PET-MAD-S 1.6+D3(BJ) (machine-learned potential) predicts that 2H-WSSe ([11̄00], [112̄0] shear strain component = +3%) has a strain energy per atom of 4.760 meV/atom and a τ_shear of 2.625 GPa.
MACE-MPA-0 (machine-learned potential) predicts that Fe₂AlO₄ spinel ([001], [110] shear strain component = +1.2%) has a strain energy per atom of -3.444 meV/atom and a τ_shear of -0.606 GPa.
SevenNet-l3i5+D3(BJ) (machine-learned potential) predicts that Zr2FeSe2S2 (Cm) (-0.5% biaxial strain in the (001) plane) has a strain energy per atom of 0.414 meV/atom and a half-trace of the in-plane stress tensor (compression negative) of -0.665 GPa.
PET-OMat-S (machine-learned potential) gives Fe₃Co₂O₅ (R3̄m, #166) (-1.5% [0001] uniaxial strain) (remark: doubtful: it relaxed to a cell whose proportions differ from the given one's by over 8%) a strain energy per atom of 1.022 meV/atom and a uniaxial normal stress (compression negative) of -2.161 GPa.
DFT (LDA) gives InVN₂Cl₂ (Cm, #8) (-3% biaxial strain parallel to (100)) a strain energy per atom of 13.73 meV/atom and a half-trace of the in-plane stress tensor (compression negative) of -4.485 GPa.
DFT (PBEsol) predicts that ordered HgSe₀.₈Te₀.₂ (I4̄m2, #119) (uniaxially strained by -3% along [001], zero transverse strain) has a strain energy per atom of 5.099 meV/atom and a uniaxial normal stress (compression negative) of -1.800 GPa.
DFT (PBEsol) gives a sheet of SnHgSeTe (+0.75% biaxial strain in its plane) a strain energy per atom of 0.222 meV/atom and a mean in-plane 2D stress (positive = tensile) of 0.301 N/m.
DFT (PBE) predicts that CdSnO₃ (C2/m, #12) (-2% biaxial strain parallel to (010)) has a strain energy per atom of 7.347 meV/atom and a half-trace of the in-plane stress tensor (compression negative) of -3.808 GPa.